According to DFT-HSE06, rhombohedral Al₄C₃ has a magnetic moment per atom of 0.00 μ_B/atom.
At the DFT-r2SCAN level, Yb2InGe2 in P4/mbm shows a magnetic moment per atom of 0.00 μ_B/atom.